Simulation summary

glassy Si22.1Y13.5O64.4 by r2SCAN+rVV10 (remark: a learned potential made the glass; this method failed its lab check; its conductivities tend to be low) -> Allen-Feldman thermal conductivity at 300 K 0.736 W/(m K), thermal diffusivity at 300 K 0.362 mm²/s
glassy Si23.9Na13.4B3.2O59.4 by r2SCAN+rVV10 (remark: a learned potential made the glass) -> electronic dielectric constant 2.19, static dielectric constant 5.74
melt-quenched amorphous cobalt-boron-phosphorus (66 at.% Co, 20 at.% B and 14 at.% P) by DFT (r2SCAN) (remark: a learned potential made the glass) -> density 7.74 g/cm³
glassy Al2SiO5, tungsten dopant on an aluminum site (WAl), averaged over sites by DFT (r2SCAN) (remark: the same calculation in HSE06 failed its lab check; a learned potential made the glass) -> transition level above valence band (+2/+1) 1.72 eV, transition level above valence band (+1/0) 2.85 eV, transition level above valence band (0/-1) 3.60 eV